We ran HISS + transition-state theory with a kT/h prefactor on a Si dangling bond (backed by three Si) near the interface of HfSiO4 on Si(001) (0.6 Å into the Si from interface 1, the upper (001) face of Si against HfSiO4, total charge 0, reaction: Si• + H2S → Si-SH + H) (remark: one path at one site in one model; a route with other bond changes is lower; the released atom ends up bonded, not free; an end point may not be fully relaxed; more than one step, with one saddle converged; not checked against measurements) and found that its zero-point-corrected log10 of the reverse reaction rate in s⁻¹ at 125 °C is 9.2 and its zero-point-corrected log10 of the reverse reaction rate in s⁻¹ at 400 °C is 11.0.

When dangling bond on a silicon atom with two Si and one O nearest neighbors, in the vicinity of the Al₂O₃/Si(001) interface (0.6 Å into the Si from interface 2, the lower (001) face of Si against Al2O3, total charge 0, reaction: Si• + HCl → Si-Cl + H) is calculated with LC-ωPBE + transition-state theory with a kT/h prefactor (remark: one path at one site in one model; the released atom ends up bonded, not free; an end point may not be fully relaxed; more than one step, with one saddle converged; not checked against measurements), the zero-point-corrected log10 of the reverse reaction rate in s⁻¹ at 125 °C is -4.5 and the zero-point-corrected log10 of the reverse reaction rate in s⁻¹ at 400 °C is 2.8.